We ran r2SCAN+rVV10 on Ga2Te3 (Imm2) and found that its shear modulus is 19 GPa and its Young's modulus is 47 GPa.